Computed values

* Pb2SnSe2Te (space group P-3m1), +4.5% biaxial strain in the (10-10) plane: r2SCAN lowest zone-centre optic mode frequency (negative when imaginary) -74.00 cm-1
* Y$_3$InO (space group Pm$\bar{3}$m, #221): PBEsol mean atomic volume 21.0 Å^3/atom
* wurtzite InSb (space group P63mc), +1.8% shear strain between [1-100] and [0001]: PBEsol lowest zone-centre optic mode frequency (negative when imaginary) 28.09 cm-1
* Ru$_2$GeGa (space group P4/mmm, #123): PET-OMat-S (machine-learned potential) bulk elastic modulus 199 GPa
* Al7P5As2 (space group R3m): r2SCAN E$_{form}$ -0.71 eV/atom
* BeHg$_2$Cd$_2$S$_5$ (space group Imm2, #44): HSE06 (remark: without LO-TO splitting) maximum zone-center phonon frequency (no LO-TO splitting) 507 cm-1
* I$_3$BrCl$_4$ (space group Pm, #6): HSE06+D3(BJ) E$_{form}$ -0.36 eV/atom
* Ba2ReH7 (space group Cm), -0.8% biaxial strain in the (001) plane: vdW-DF3-opt2 strain energy 0.472 meV atom⁻¹, direction-averaged in-plane stress σ$_{ip}$ (positive for tension) -0.606 GPa
* Sc$_4$GaN$_5$ (space group Immm, #71): PBEsol bulk elastic modulus 213 GPa
* SrRh$_4$P$_3$ (space group P4/mmm, #123): PBEsol average DOS within approximately ±0.2 eV of the Fermi level 0.342 states/eV per atom, G$_H$ 67.41 GPa, Hill-averaged Young's modulus 171.1 GPa, C11 277.4 GPa, C12 142.1 GPa, C13 72.29 GPa
* nine-layer rhombohedral barium ruthenate: PBEsol calculated energy gap 0.00 eV
* MgCu$_2$S$_2$ (space group R$\bar{3}$m, #166), with the lattice vectors of MgCu$_2$Se$_2$: TASK calculated E$_g$^dir 1.517 eV